Simulation summary

Compound  Symmetry  Case  Method  Remark  Result
scandium orthoaluminate  R3c, #161  -  DFT (PBEsol)  doubtful  mean electron mass 2.79 electron masses
AlInSb2  P-4m2, #115  4 GPa  r2SCAN meta-GGA  without LO-TO splitting  top optical phonon 334 cm⁻¹